First-principles data

With r2SCAN+rVV10//rev-vdW-DF2, we obtain for the reaction Ni(CH2CHCH2)(Cp)* + O* → Ni(Cp)* + CH2CHCH2O* on Ni(111) (remark: this method puts whole depositions too far uphill) a reaction energy (each species adsorbed separately) of -1.12 eV.